Computed values

Calculations on the (41-54) TB in hcp-Ru with DFT-r2SCAN (remark: this method missed its lab check) yield a grain boundary energy of 2.171 J/m² and a V_exc per unit area of 0.29 Å.

With DFT-PBEsol, we obtain for the bcc-Ta Σ17(223) STGB ([1-10] tilt axis) (remark: the same calculation in r2SCAN missed its lab check; may depend on the cell's size) a grain boundary energy of 1.200 J/m².

Calculations on the Σ13 (431)[-111] symmetric tilt grain boundary in diamond-cubic Ge with DFT-HSE06 (remark: not checked against measurements) yield a grain boundary energy of 0.507 J/m².

With DFT-HSE06, we obtain for the Σ9 (771)/(-5-57)[1-10] asymmetric tilt grain boundary in diamond-cubic Si (remark: not checked against measurements; a lower structure may exist; may depend on the cell's size) a grain boundary energy of 0.514 J/m².

Calculations on the [1-10] Σ3 asymmetric tilt GB of face-centered cubic Cu, boundary plane (77-5)/(-1 -1 11) with DFT-r2SCAN (remark: this method missed its lab check; may depend on the cell's size) yield a grain boundary energy of 0.659 J/m² and a V_exc per unit area of 0.16 Å.

With DFT-r2SCAN, we obtain for the Σ37 (610)[001] symmetric tilt grain boundary in bcc Mo (remark: this method missed its lab check) a grain boundary energy of 1.894 J/m² and a V_exc per unit area of 0.20 Å.

With DFT-r2SCAN, we obtain for the beta-Ga2O3 (-201) twin GB (remark: not checked against measurements) a grain boundary energy of 0.253 J/m² and a grain boundary expansion (excess volume per unit area) of 0.02 Å.

With RPBE, we obtain for the Σ25 (430)[001] symmetric tilt grain boundary in fluorite NiSi2 (remark: not checked against measurements; may depend on the cell's size) a grain boundary energy of 0.731 J/m².